Formula & Case & Functional & Remark & Result \\
\hline
the reaction Rh(acac)3* → Rh(acac)2* + acac* on Rh(111) precovered with 5.7 CO per nm² & 1.57 nm² cell, acac: acetylacetonate & harmonic transition-state theory on rev-vdW-DF2 & this method missed its lab check on clean surfaces' barriers; the saddle has no imaginary mode on a rigid slab; any barrier to entering the layer is left out; DFT didn't follow the whole path; may be too fast, as any rise to the separated fragments isn't counted & log10 of the probability of reaction per impinging gas molecule at 300 °C, provided the layer does not block it -1.3 \\
uncovered AlN(10-10) & band of the antisymmetric C-H stretch of CH3 bonded to N (mixed with the C-H stretch of CH3 bonded to N; the 3rd highest in wavenumber of 3 such; 2 modes per cell) at the reacting site after the step Hf(NMe2)4 → Hf(NMe2)3* + NMe2*, in-plane cell area of 0.9 nm² & PBEsol & the product may have lower forms & mean length of the bonds involved in the stretch 1.114 Å \\
Cl–Ge(100)(2×1) with one Ge–Cl bond per dimer atom & surface Cl atom (bonded to Hf of the adsorbate; 0.1 Å above the adsorbate-free surface's top heavy atom) beside reacted Hf(NMe2)4 (turned into C8H24ClHfN4 (with Cl from the slab, on Ge)), adsorbed at an areal density of 0.78/nm² & r²SCAN on r²SCAN+rVV10 geometries & other products may be lower & ground-state QTAIM charge of Cl -0.70 e; Bader atomic charge q(Cl) in the core-hole final state, hole charge counted -0.04 e \\
the gas-phase protolysis Rh(Me-amd)(CO)2 + N2H4 → Rh(NH2NH)(CO)2 + HMe-amd & HMe-amd: N,N'-dimethylacetamidine, Me-amd: N,N'-dimethylacetamidinate & transition-state theory with Eckart tunneling on PW6B95-D3(BJ)//ωB97X-D3(BJ) & the same calculation in ωB97M-V missed its lab check on rates; overstated, as the saddle lies below the reactants & log10 of the high-pressure-limit rate constant (cm³ molecule⁻¹ s⁻¹) at 100 °C -13.9; log10 of the high-pressure-limit rate constant (cm³ molecule⁻¹ s⁻¹) at 200 °C -14.0; log10 of the high-pressure-limit rate constant (cm³ molecule⁻¹ s⁻¹) at 300 °C -14.1; log10 of the high-pressure-limit rate constant (cm³ molecule⁻¹ s⁻¹) at 400 °C -14.2 \\